beta-silicon nitride, C–vacancy complex (C_Si–V_Si), charge 0, spin 1, about C1 symmetry, nucleus: Si with 4 N at 1.70 to 1.84 Å, 3.02 Å from the atom with the most spin by HSE06 (remark: the ground state is unsure; the isotropic part lacks core polarization) → isotropic ²⁹Si hyperfine coupling a 5.95 MHz, axial ²⁹Si hyperfine coupling b (A∥ = a + 2b) -0.66 MHz
diamond cubic silicon (Fd-3m), Al–N complex (Al_Si–N_Si), charge -1, spin 1/2, about Cs symmetry, nucleus: Si with 4 Si at 2.35 to 2.36 Å, 3.75 Å from the atom with the most spin, mean of 2 alike by HSE06 (remark: the isotropic part lacks core polarization) → isotropic ²⁹Si hyperfine coupling a -36.1 MHz, axial ²⁹Si hyperfine coupling b (A∥ = a + 2b) -3.91 MHz
4H-SiC (P63mc), interstitial O next to interstitial O, 4H polytype, charge +1, spin 1/2, about Cs symmetry, nucleus: Si with 4 C at 1.81 to 1.89 Å, 1.81 Å from the atom with the most spin, mean of 2 alike by HSE06 (remark: this charge is never the stable one; the isotropic part lacks core polarization) → isotropic ²⁹Si hyperfine coupling a 25.6 MHz, axial ²⁹Si hyperfine coupling b (A∥ = a + 2b) 1.08 MHz
quartz (silica) (P3221), C–vacancy complex (C_Si–V_O), charge -1, spin 1/2, about C1 symmetry, nucleus: Si with 5 O at 1.64 to 1.88 Å, 2.79 Å from the atom with the most spin by DD-PBE0 on HSE06 geometries (remark: the isotropic part lacks core polarization) → isotropic ²⁹Si hyperfine coupling a -69.8 MHz, axial ²⁹Si hyperfine coupling b (A∥ = a + 2b) -3.80 MHz
Si2N2O (Cmc21), interstitial H, charge 0, spin 1/2, about Cs symmetry, nucleus: Si with 1 O at 1.62 Å and 3 N at 1.72 to 1.73 Å, 3.32 Å from the atom with the most spin, mean of 2 alike by PBEsol on HSE06 geometries (remark: this charge is never the stable one; the isotropic part lacks core polarization) → isotropic ²⁹Si hyperfine coupling a 0.82 MHz, axial ²⁹Si hyperfine coupling b (A∥ = a + 2b) -0.38 MHz
zinc-blende Si0.5Ge0.5, vacancy–H complex (V_Si–H_i), an ordered alloy, charge -2, spin 1/2, about Cs symmetry, nucleus: Si with 4 Ge at 2.40 Å, 6.19 Å from the atom with the most spin, mean of 2 alike by r2SCAN on HSE06 geometries (remark: the isotropic part lacks core polarization) → isotropic ²⁹Si hyperfine coupling a -7.83 MHz, axial ²⁹Si hyperfine coupling b (A∥ = a + 2b) -0.97 MHz